DFT results

With GGA-PBE, we obtain for TiAgAl2 in P4/mmm a volume of 16 Å³/atom.